Within DFT (r2SCAN), an O atom (bonded to 2 Ga and 1 Zn; 2.86 Å from the defect) at an O vacancy holding one H (charge -1; as H on metal; the missing O was bonded to 2 Ga and 1 Zn; nearest metals Zn at 1.7 Å, Ga at 1.7 Å, Ga at 2.9 Å, Ga at 3.5 Å and In at 3.8 Å) in underdense amorphous InGaZnO4 of density 4.75 g/cm³ (remark: not checked against measurements; a learned potential made the glass; metals trap two of the electrons, and in HSE06 such forms are almost never as stable as charge +1; without the cell's charged background, about 0.2 eV higher per unit of positive charge; with the core hole its sign may differ) is found to have an initial-state O 1s binding-energy shift (relative to its element's mean in the defect-free film) of -0.12 eV and an initial-state O 1s binding-energy shift (relative to the same atom without the defect) of -0.25 eV.